{"formula": "Pd₂AuZn₄", "sg": "I4/mmm", "xc": "r2SCAN", "modulus of the gold nuclear quadrupole coupling e²Qq/h [MHz]": 211, "frequency of the uppermost Au NQR line [MHz]": 106}
{"formula": "BaSb", "sg": "P6̄2m", "case": "hole carriers", "xc": "HSE06 with spin–orbit coupling", "S at carrier concentration 1e+21 cm⁻³ and T = 600 K [μV K⁻¹]": 45}
{"formula": "SrMgP₃O₂N₅", "sg": "P2₁/c", "case": "Mn atom occupying a Mg lattice site, in the growth that favours it most", "xc": "r2SCAN with HSE06 band edges", "formation energy in the +2 charge state with the Fermi level at the valence band maximum [eV]": -0.72, "formation energy in the +1 charge state with the Fermi level at the valence band maximum [eV]": -0.57, "formation energy in the 0 charge state with the Fermi level at the valence band maximum [eV]": 0.94}
{"formula": "Fe₂CoPdN", "sg": "P4/mmm", "xc": "r2SCAN with spin–orbit coupling", "m_orb(Fe) for M ∥ c [μ_B]": 0.059, "m_orb(Pd) for M ∥ c [μ_B]": 0.039, "Fe orbital magnetic moment (spin quantization axis along a) [μ_B]": 0.057}